DFT results

Within rev-vdW-DF2, the reaction Ni(tmeda)Cl2* → Ni(CH3N(CH3)CH2CHN(CH3)CH3)Cl2* + H* on Ni-terminated δ-Ni2Si(100) (axes b < a < c) (tmeda: tetramethylethylenediamine) is found to have a breaking C-H bond distance at the TS of 1.89 Å, a TS imaginary mode frequency with a frozen slab (absolute value) of 664 cm^-1, a net adsorbate charge at the transition state from Bader analysis of -0.50 e and a ZPE correction to E_a,fwd of -0.24 eV.
the reaction Ru(chd)(CO)3* + O* → Ru(cyclo[CH2CHCHCHCHCH])(CO)3* + OH* on Ru(0001) (chd: 1,3-cyclohexadiene) was studied in rev-vdW-DF2, where its breaking C-H bond distance at the TS equals 1.47 Å, its d_TS(H-O), forming bond equals 1.22 Å, its TS imaginary mode frequency with a frozen slab (absolute value) equals 1504 cm^-1, its net adsorbate charge at the transition state from Bader analysis equals -1.97 e and its ZPE correction to E_a,fwd equals -0.17 eV.
CHCHC(a) → CCHC(a) + H(a) on the Rh(111) facet was studied in rev-vdW-DF2, where its breaking C-H bond distance at the TS equals 1.63 Å, its TS imaginary mode frequency with a frozen slab (absolute value) equals 824 cm^-1, its net adsorbate charge at the transition state from Bader analysis equals -0.56 e and its ZPE correction to E_a,fwd equals -0.15 eV.
the reaction Cu(P(CH3)3)(Cp)* + O* → Cu(cyclo[CCHCHCHCH])(P(CH3)3)* + OH* on Cu(111) was studied in rev-vdW-DF2, where its breaking C-H bond distance at the TS equals 1.44 Å, its d_TS(H-O), forming bond equals 1.25 Å, its TS imaginary mode frequency with a frozen slab (absolute value) equals 1483 cm^-1, its net adsorbate charge at the transition state from Bader analysis equals -0.86 e and its ZPE correction to E_a,fwd equals -0.16 eV.